Simulation summary

BiHf2Sb5 in Cm
functional: PET-OMat-S (machine-learned potential)
speed of sound (shear waves, polycrystal): 1.684 km/s
Debye temperature Θ_D from the average sound velocity: 190.2 K

(110)-oriented ZnCu2Au surface in Pmmm, 13.1 Å slab
functional: PET-OMat-S (machine-learned potential)
γ_surf: 1.0 J m⁻²

Ca2La4As3N2 in I4/mmm, neutral N vacancy, 33-atom cell, from the pure elements
functional: HSE06
remark: doubtful: it includes the strain energy of another functional's geometry
ΔE_f: 3.0 eV

RbTlBr3 in R-3, Sn substituting for Tl (site 1 of 2), 1 in 6
functional: BEEF-vdW
calculated maximum gap around the Fermi energy: 1.910 eV
calculated energy gap between occupied and unoccupied states: 0.000 eV

(11-20)-oriented LuTeH surface in P-6m2, 7.7 Å slab
functional: HISS
ionization potential (IP): 5.7 eV

NbTeSeI2 in C2/m, sheet, 2 layers
functional: rev-vdW-DF2
conduction band minimum below the vacuum level: 4.3 eV

(10-10)-oriented CrHf2B6 surface in P6/mmm, 4.6 Å slab
functional: r2SCAN
remark: doubtful: it includes the strain energy of another functional's geometry
γ_surf: 3.2 J m⁻²

(10-11)-oriented Sn6CaSr surface in R-3m, 11.5 Å slab
functional: PBEsol
vacuum work function: 3.4 eV